DFT results

Pb3Cl4Br2 [P-3m1] / LDA / Hill shear modulus 11.65 GPa / VRH Young's modulus 32.55 GPa / elastic modulus C11 67.35 GPa / elastic modulus C12 43.66 GPa / elastic modulus C13 48.14 GPa
Fe₂CoMn₃ [P2/m] / PET-OMat-S (machine-learned potential) (remark: not the ground state) / Hill shear modulus 99.07 GPa / VRH Young's modulus 231.4 GPa / polycrystalline Poisson's ratio ν (Hill average) 0.168 / isotropic aggregate VP 5.401 km s⁻¹ / polycrystalline transverse sound velocity 3.412 km s⁻¹ / Debye temperature (elastic) 504.0 K
BaTa₂Se₂S₄ [Cm], at 1 GPa / HSE06 / electron effective mass 1.02 m₀
Ca₄Sb₂S [I4̄2d], ε_biax = -0.5% in the (001) plane / HSE06 / atomic volume 28.3 A^3/atom
Cr3Au [Pm-3n] / PET-OMat-S (machine-learned potential) (remark: without LO-TO splitting) / highest Γ-point phonon frequency 224 cm^-1
K₂NaLaF₆ [P4/mcc] / PBEsol / electron effective mass 0.56 m₀
Cd₂SeTe, 2D sheet / r2SCAN / electronic DOS in a window of about ±0.2 eV centered on the Fermi energy 0.162 states/eV per atom
monoclinic yttrium oxide [C2/m], ε_biax = +1.5% in the (010) plane / evGW0@PBEsol / theoretical energy band gap 5.86 eV [experimental value: unstrained Y2O3 (cubic, Ia-3): band gap 5.6 eV]